DFT results

- tetragonal Ti₂N₂O [No. 139], in the Zr₂N₂O lattice: PET-MAD-S 1.6 (machine-learned potential) (remark: without LO-TO splitting) top zone-centre optical mode 507 cm-1